Simulation summary

thermal ALD of CuAl2 on Al/Cu-terminated θ-CuAl2(101) from [CuI]3, then AlCl3, then H2 (doses: 10 Pa for 2 s then 100 Pa for 10 s then 100 Pa for 10 s, with 5 s purges) was studied in a mean-field microkinetic model on r2SCAN+rVV10//rev-vdW-DF2 (worse than guessing on published processes) (remark: this model missed its lab check; growth may be false or begin too cold, as the functionals may put it too far downhill; growth from the precursor alone may be false; saturation is unsure, as dense layers rebuild the surface; unlimited, CVD-like growth from an endless supply of gas, off the film's composition), where its net Al loading per cycle at T = 300 °C equals 0.00 atoms/nm², its net Cu loading per cycle at T = 300 °C equals 140000 atoms/nm², its net Al loading per cycle at T = 400 °C equals 0.00 atoms/nm² and its net Cu loading per cycle at T = 400 °C equals 240000 atoms/nm². one Ta adatom on 4% biaxially tensile-strained free-standing monolayer 1H-MoS2 with two S vacancies, one on each face, as near as they can be was studied in rev-vdW-DF2 on r2SCAN+rVV10 geometries (remark: the same calculation in r2SCAN+rVV10 missed its lab check), where its depth of the deepest binding site below the free-atom energy (positive if bound) equals 7.29 eV, its energy of the transition state for crossing the sheet, with the free atom as zero equals -5.48 eV, its energy change from an adatom on the pristine sheet to the most stable site equals -3.61 eV and its transition-state energy of through-layer migration, adatom on the pristine layer as reference equals -1.79 eV. Within LAK on r2SCAN geometries, an O atom (bonded to 2 Ga and 2 Zn; to 2 Ga and 1 Zn without the defect; 3.88 Å from the defect) at interstitial H (charge -1; as a hydroxyl; nearest metals Zn at 2.4 Å, Zn at 2.4 Å, Zn at 2.4 Å, Ga at 2.6 Å and In at 2.7 Å) in amorphous InGaZnO_x (In/Ga/Zn molar ratio 1/3/2) (remark: such values missed their lab check; a learned potential made the glass; metals trap two of the electrons, and in HSE06 such forms are almost never as stable as charge +1; includes a lasting rearrangement of the glass) is found to have a ¹⁷O quadrupole coupling C_Q (eQV_zz/h) of -2.46 MHz. A C atom (in C5CrO5; bonded to O and Cr; C-O 1.15 Å, C-Cr 1.89 Å; one of 4 alike) of the adsorbed product of the step Cr(CO)6 → Cr(CO)5* + CO on (101)-oriented α-cristobalite SiO2 with a single-silanol surface concentration of 4.9 × 10¹⁴ cm⁻² (coverage 0.61 × 10¹⁴ cm⁻²) was studied in r2SCAN on r2SCAN+rVV10 geometries (remark: the product may have lower forms; less sure, as electrons probably drifted into a level that the hole pulls down), where its Bader charge of C with the core hole (hole charge included) equals 0.36 e and its core-hole-induced increase in the adsorbate's Bader electron count (overestimates CT) equals 0.08. Within r2SCAN+rVV10 + transition-state theory with a kT/h prefactor, a Ge dangling bond (backed by two Ge and one O) near the interface of Al2O3 on Ge(001) (0.9 Å into the Ge from interface 1, the upper (001) face of Ge against Al2O3, total charge 0, reaction: Ge• + HCl → Ge-Cl + H) (remark: one path at one site in one model; the released atom ends up bonded, not free; not checked against measurements) is found to have a log10 of the zero-point-energy-corrected forward reaction frequency in Hz (s⁻¹) at 125 °C of 10.7 and a log10 of the zero-point-energy-corrected forward reaction frequency in Hz (s⁻¹) at 400 °C of 11.8. Within rev-vdW-DF2, the reaction AlH3(N(CH3)3)* → AlH3* + N(CH3)3* on Al-terminated γ-TiAl(110) precovered with 7.3 Br per nm² (1.37 nm² of surface per periodic cell) (remark: this method missed its lab check on clean surfaces' barriers; the layer has a lower arrangement that the search missed; the barrier may be too high, as the path starts above the reactants' lowest state; the saddle has no imaginary mode on a rigid slab; the surface itself rearranges; counts from the reactant's rearranged layer; the top may be too high, as its layer is in a higher form than the reactant's; may include a further rebuilding of the surface) is found to have an ETS(covered) − ETS(clean), both relative to the gas phase of -0.02 eV. Within r2SCAN on HSE06 geometries, Si on Hf's site next to Si on Hf's site in HfZrO4 (space group Pc) (polar orthorhombic phase, Hf and Zr in alternate (001) planes, charge +1, spin 1/2, about C1 symmetry, nucleus: Si with 5 O at 1.68 to 1.81 Å, part of the defect, 1.81 Å from the atom with the most spin) (remark: a lower, rearranged state exists) is found to have an integrated spin magnetization in the atom's Voronoi volume of -0.014 electrons. The Pt_i defect in orthorhombic germanium selenide was studied in r2SCAN+rVV10 (remark: this charge state isn't settled), where its d_min(Pt–Ge), q = +2 equals 2.39 angstrom and its d_min(Pt–Se), q = 0 equals 2.39 angstrom. The etch step (*N)2(*NH)SiF + HF(g) + iPrOH(g) → (*N)2SiF2···*NH2 + CH3(CH(CH3)(OH))(g) (HF adding across the Si-N back bond (to *NH), with iPrOH as the proton's relay) on β-Si3N4(0001) with surface densities of 6.0 NH2/nm² and 6.0 NH/nm² (simulation cell with a 1.50 nm² cross-section parallel to the surface) was studied in transition-state theory on rev-vdW-DF2//r2SCAN+rVV10 (remark: r2SCAN+rVV10 missed its lab check on barriers; the products lie above the transition state), where its log10 k (k in s⁻¹) at 25 °C, starting from the adsorbed state equals -6.4, its log10 k (k in s⁻¹) at 250 °C, starting from the adsorbed state equals 1.7 and its log10 k (k in s⁻¹) at 600 °C, starting from the adsorbed state equals 6.0. Within r2SCAN on HSE06 geometries, Hf on Al's site next to Sc on Al's site in wurtzite AlN (space group P63mc) (charge 0, spin 1/2, about C1 symmetry, nucleus: Al with 4 N at 1.88 to 1.89 Å, 5.32 Å from the atom with the most spin) (remark: the isotropic part lacks core polarization) is found to have a ²⁷Al isotropic hyperfine coupling constant of 19.7 MHz and a ²⁷Al dipolar hyperfine coupling b (A∥ = a_iso + 2b) of 0.92 MHz. Within LAK on r2SCAN geometries, a Ga atom (bonded to 4 O; to 5 O without the defect; 3.08 Å from the defect) at an O vacancy (charge +2; the missing O was bonded to 3 Ga; nearest metals Ga at 2.1 Å, Ga at 2.4 Å, Ga at 3.0 Å, Ga at 3.1 Å and Ga at 3.6 Å) in amorphous InGaO_x (In/Ga = 1/5) (remark: such values missed their lab check; a learned potential made the glass; includes a lasting rearrangement of the glass) is found to have a C_Q (e²qQ/h) of ⁷¹Ga of -8.0 MHz. Within ωB97M-V//ωB97X-D3(BJ), the gas-phase reaction between WF6 and GeH2 yielding the insertion product W(GeH2F)F5 (remark: this method missed its lab check on transition metals' reaction enthalpies) is found to have an enthalpy of reaction at 298 K of -61.9 kJ mol⁻¹, a Gibbs free energy of reaction at 100 °C and 1 bar of -13.0 kJ mol⁻¹, a Gibbs free energy of reaction at 200 °C and 1 bar of 1.0 kJ mol⁻¹, a Gibbs free energy of reaction at 300 °C and 1 bar of 14.9 kJ mol⁻¹ and a Gibbs free energy of reaction at 400 °C and 1 bar of 28.8 kJ mol⁻¹.